Q: What does optB88-vdW//rev-vdW-DF2 give for C5H6(ad) → C5H5(ad) + H(ad) on the (0001) facet of Ru (remark: the same calculation in rev-vdW-DF2 missed its lab check)?
A: The forward barrier E_a,fwd, referenced to the adsorbed reactant is 0.34 eV and the transition-state energy relative to the gas-phase reactant is -1.87 eV.

Task: estimate the rev-vdW-DF2 result for the reaction Al(CH3)2BrCl* → Al(CH3)BrCl* + CH3* on Al-terminated γ-TiAl(110) (remark: this method missed its lab check; a lower path, on which other bonds change too, may exist).
Answer: forward barrier E_a,fwd, referenced to the adsorbed reactant 1.10 eV

Task: estimate the RPBE//rev-vdW-DF2 result for the reaction Al(CH3CH(CH2)CH3)(EtCp)* → Al(EtCp)* + CH3CH(CH2)CH3* on Al/Ir-terminated IrAl(110) (remark: a much lower path may exist).
Answer: forward barrier E_a,fwd, referenced to the adsorbed reactant 1.46 eV

Q: What does optB88-vdW//rev-vdW-DF2 give for the dissociation of adsorbed IrH(CO)2 into adsorbed Ir(CO)2 and H on Ir(111) (remark: the same calculation in rev-vdW-DF2 missed its lab check)?
A: The forward barrier E_a,fwd, referenced to the adsorbed reactant is 0.20 eV.